When monoclinic La2Pd2Cu (C2/m, #12) is calculated with GGA-PBEsol, the electronic density of states near the Fermi level (within about 0.2 eV) is 0.696 states/eV per atom.

When tetragonal Si5C3 (P-4m2, #115) (cell parameters taken from Ge5C3) is calculated with r²SCAN (remark: doubtful: the k-mesh, or the interpolation on it, may be too coarse), the electronic density of states near the Fermi level (within about 0.2 eV) is 0.235 states/eV per atom.

When half-Heusler MnPtSn (F-43m) is calculated with r²SCAN, the electronic density of states near the Fermi level (within about 0.2 eV) is 0.538 states/eV per atom, the average electron speed at the Fermi level is 6.818 10⁵ m/s, the DOS spin polarization near E_F is -23.88 %, the VRH shear modulus G is 30.63 GPa, the VRH Young's modulus is 84.41 GPa and the elastic tensor component C11 is 150.7 GPa.

We ran r²SCAN on rutile iridium oxide (under +4.5% shear between [110] and [001]) and found that its electronic density of states near the Fermi level (within about 0.2 eV) is 0.476 states/eV per atom, its E_strained − E_unstrained is 7.838 meV per atom and its tangential stress is 5.249 GPa.

When tetragonal CuIn5 (P4/mmm, #123) (-1.5% biaxial strain parallel to (100)) is calculated with HSE, the electronic density of states near the Fermi level (within about 0.2 eV) is 0.381 states/eV per atom, the E_strained − E_unstrained is 3.784 meV per atom and the average of the two in-plane principal stresses (tension taken as positive) is -1.323 GPa.

When cubic Mo3Sb (Pm-3n, #223) (ε_biax = +3% in the (001) plane, all other strains zero) is calculated with r²SCAN, the electronic density of states near the Fermi level (within about 0.2 eV) is 0.707 states/eV per atom, the E_strained − E_unstrained is 46.12 meV per atom and the average of the two in-plane principal stresses (tension taken as positive) is 14.05 GPa.

When orthorhombic NbWRuCu5 (Pmm2, #25) is calculated with WC (remark: doubtful: the average over energy may be far from the value at the Fermi level itself, and can even change the other way), the electronic density of states near the Fermi level (within about 0.2 eV) is 1.044 states/eV per atom.

We ran rVV10 on rhombohedral HfNbZrS6 (R3, #146) and found that its electronic density of states near the Fermi level (within about 0.2 eV) is 0.525 states/eV per atom, its VRH shear modulus G is 26.72 GPa, its VRH Young's modulus is 66.10 GPa, its elastic tensor component C11 is 136.6 GPa, its elastic tensor component C12 is 28.42 GPa and its elastic tensor component C13 is 11.96 GPa.